First-principles data

Q: What does r2SCAN give for Y6Tl2SiC (Fm-3m) (remark: doubtful: it includes the strain energy of another functional's geometry)?
A: The energy of mixing from Y3TlC and Y3TlSi in the Pm-3m structure is 5.886 meV/atom.